DFT results

(101)-oriented LaRu2P2 surface (space group I4/mmm, no. 139), film thickness 11.3 Å by PET-OMat-S (machine-learned potential) -> surface energy 1.48 J/m²
(100)-oriented beta-Ga2O3 surface, film thickness 17.9 Å by PBE+D3 (remark: doubtful: it includes the strain energy of another functional's geometry) -> surface energy 0.68 J/m²
YNbO4 (space group P21), (100) surface, 10.2 Å film by DFT-PBE (remark: doubtful: it includes the strain energy of another functional's geometry) -> surface energy 0.91 J/m²
(110)-oriented InP surface, film thickness 8.3 Å by DFT-PBE (remark: doubtful: it includes the strain energy of another functional's geometry) -> surface energy 0.57 J/m² [experimental value: surface energy = 0.86 J/m² (single crystal, (110) face, indentation bend fracture)]
(100)-oriented HfZrN surface (space group Pmn2_1, no. 31), film thickness 4.9 Å by SevenNet-l3i5 (machine-learned potential) -> surface energy 1.45 J/m²
(10-11)-oriented trigonal GeSb2Te4 surface, film thickness 7.5 Å by DFT (r2SCAN) (remark: doubtful: it includes the strain energy of another functional's geometry) -> surface energy 0.21 J/m²
Sc4AlN5 (space group C2/m), (100) surface, 9.1 Å film by DFT-PBE -> surface energy 3.31 J/m²
(11-20)-oriented CdHgSSe surface (space group R3m, no. 160), film thickness 4.2 Å by revPBE+D3(BJ) -> surface energy 0.42 J/m²
(11-20)-oriented AgAl surface (space group R-3m, no. 166), film thickness 10.2 Å by DFT-PBE (remark: doubtful: it includes the strain energy of another functional's geometry) -> surface energy 0.80 J/m²
Au2In3Sn (space group R3m), (11-20) surface, 9.3 Å film by DFT-PBE -> surface energy 0.55 J/m²
(010)-oriented GeSc2SeTe3 surface (space group Imm2, no. 44), film thickness 8.8 Å by DFT-PBE -> surface energy 0.30 J/m²
(100)-oriented Zn3SeTe2 surface (space group Imm2, no. 44), film thickness 4.2 Å by MACE-MPA-0 (machine-learned potential) -> surface energy 0.18 J/m²
CoNi (space group R-3m), (10-10) surface, 4.2 Å film by DFT-PBEsol -> surface energy 2.75 J/m²
(11-20)-oriented alpha-GeTe surface (space group R3m, no. 160), film thickness 8.4 Å by DFT-PBE -> surface energy 0.21 J/m²
(100)-oriented BaTa2O6 surface (space group Pbam, no. 55), film thickness 12.2 Å by SevenNet-l3i5+D3(BJ) (machine-learned potential) -> surface energy 0.98 J/m²
(100)-oriented SrCu2Sb2 surface (space group P4/nmm, no. 129), film thickness 6.8 Å by DFT (r2SCAN) -> surface energy 0.64 J/m²
PdNiSi2 (space group P21/m), (001) surface, 5.9 Å film by DFT (r2SCAN) -> surface energy 1.79 J/m²
(11-20)-oriented NaNCO surface (space group R3m, no. 160), film thickness 8.6 Å by DFT-PBE (remark: doubtful: it includes the strain energy of another functional's geometry) -> surface energy 0.27 J/m²
(100)-oriented Mg2ZnO3 surface (space group P2_1/m, no. 11), film thickness 5.1 Å by MACE-MPA-0 (machine-learned potential) -> surface energy 1.99 J/m²
(010)-oriented Pb3Sn2S5 surface (space group C2/m, no. 12), film thickness 5.8 Å by DFT (LDA) -> surface energy 0.22 J/m²
(001)-oriented MnFe6 surface (space group C2/m, no. 12), film thickness 16.9 Å by SevenNet-l3i5 (machine-learned potential) -> surface energy 2.64 J/m²
ZnO (space group F-43m), (110) surface, 8.2 Å film by Tersoff (force field) -> surface energy 0.65 J/m²
zinc-blende HgSe (space group F-43m), (110) surface, 6.6 Å film by RPBE (remark: doubtful: it includes the strain energy of another functional's geometry) -> surface energy 0.13 J/m²
(11-20)-oriented InPbTe2 surface (space group R-3m, no. 166), film thickness 4.5 Å by PET-OMAD-S (machine-learned potential) -> surface energy 0.26 J/m²
(110)-oriented MnFeNi surface (space group Pmmm, no. 47), film thickness 4.0 Å by DFT-PBEsol (remark: doubtful) -> surface energy 2.67 J/m²
(100)-oriented BaAl4 surface (space group I4/mmm, no. 139), film thickness 9.0 Å by PET-OMAD-S (machine-learned potential) -> surface energy 0.79 J/m²
(100)-oriented Ag2CuSn surface (space group Pmn2_1, no. 31), film thickness 9.2 Å by PBE+rVV10L (remark: doubtful: it includes the strain energy of another functional's geometry) -> surface energy 0.82 J/m²
In3Al2P4Sb (space group Cm), (010) surface, 4.1 Å film by PET-OMat-S+D3(BJ) (machine-learned potential) -> surface energy 0.68 J/m²
(110)-oriented CoAgCu2 surface (space group P4/mmm, no. 123), film thickness 7.6 Å by PET-OMat-S (machine-learned potential) -> surface energy 1.33 J/m²
(11-20)-oriented InGaNSb surface (space group P3m1, no. 156), film thickness 3.9 Å by PET-OMat-S (machine-learned potential) -> surface energy 0.13 J/m²
(11-20)-oriented MgCdSSe surface (space group P3m1, no. 156), film thickness 8.4 Å by DFT (LDA) (remark: doubtful: it includes the strain energy of another functional's geometry) -> surface energy 0.48 J/m²
(111)-oriented L12 Fe3Ga surface, film thickness 8.3 Å by MACE-MPA-0 (machine-learned potential) -> surface energy 1.73 J/m²